monoclinic hafnia (P2$_1$/c), pair made of In substituting for Hf and a missing O atom ($\mathrm{In_{Hf}}$–$\mathrm{v_{O}}$), charge +2, spin 1/2, on the O site with 3 Hf at a mean 2.08 Å, about C1 symmetry, nucleus: Hf with 7 O at 2.04 to 2.26 Å, 4.56 Å from the atom with the most spin | DD-PBE0 on HSE06 geometries (remark: the isotropic part lacks core polarization) | isotropic hyperfine coupling constant of ¹⁷⁷Hf: 2.32 MHz | dipolar ¹⁷⁷Hf hyperfine coupling constant T (A∥ = a$_{iso}$ + 2T): 1.57 MHz